Langmuir–Hinshelwood step CH₃CH₂OH* + O* → CH₃CH₂O* + OH* on the (0001) surface of Ru precovered with 9.8 O per nm², periodic surface cell of 1.02 square nanometres by rev-vdW-DF2 (remark: this method missed its lab check on clean surfaces' barriers) -> reverse barrier height, E_b,rev, from products at infinite separation on the surface 0.14 eV, E_TS(covered) − E_TS(clean), both relative to the gas phase 0.49 eV
the reaction HCOOH* → COOH* + H* on Mo(321) precovered with 9.0 CO per nm², 1.11 nm² cell by RPBE//rev-vdW-DF2 (remark: the layer rearranges into a higher form than its reference, and a lower one may exist; the layer has a lower arrangement that the search missed; the search may have missed a lower arrangement of the layer) -> reverse barrier height, E_b,rev, from products at infinite separation on the surface 0.70 eV
the reaction Si3H8* + F* → SiH3SiH2SiH2* + HF* on Si-terminated PtSi(011) (axes b < a < c) precovered with 5.1 F per nm², 1.58 nm² cell by rev-vdW-DF2 (remark: this method missed its lab check on clean surfaces' barriers) -> reverse barrier height, E_b,rev, from products at infinite separation on the surface 1.43 eV
SiH₂I₂* → SiH₂I* + I* on Ni/Si-terminated NiSi(111) with 8.6 preadsorbed CO per nm², periodic surface cell of 1.16 square nanometres by RPBE//rev-vdW-DF2 (remark: the surface itself rearranges; the layer rearranges into a higher form than its reference, and a lower one may exist) -> reverse barrier height, E_b,rev, from products at infinite separation on the surface 2.46 eV